Computed values

According to DFT (r2SCAN), a Σ = 13 (431)[$\bar{1}$11] symmetrical tilt grain boundary decorated with magnesium in face-centred cubic Cu (occupying Cu lattice sites, 1.02 solutes per nm²) has a shortest Mg-Cu contact of 2.59 Å, a Bader partial charge on the Mg solute of 1.59 e and a GB expansion along the plane normal, referenced to the clean GB of 0.05 Å.
According to RPBE//rev-vdW-DF2, the reaction HF* → F* + H* on Al-terminated D023-ZrAl3(110) has a forward activation barrier from the adsorbed reactant of 0.18 eV and an apparent activation energy relative to the gas-phase reactant of 0.10 eV.
At the PBEsol on r2SCAN geometries level, Ir dissolved in trigonal Ta$_2$C in P$\bar{3}$m1, trigonal (chemical potentials bounded by the elemental phases or spontaneous vacancy formation, competing compounds not considered) (remark: not checked against measurements) shows a Q$_{int}$ (equilibrium, Ta-rich, from the most stable site) of 6.97 eV and a Q$_{int}$ (equilibrium, C-rich, from the most stable site) of 7.97 eV.
At the r2SCAN with semicore states level, an O atom (bonded to 1 Ga and 2 Zn at 1.78 to 1.96 Å) in amorphous Ga-Zn-O with Ga:Zn = 1:2 (pristine, quenched model 5) (remark: such values missed their lab check; a learned potential made the glass; the sign means little, as η is near 1) shows a ¹⁷O quadrupolar coupling constant C_Q of -4.52 MHz.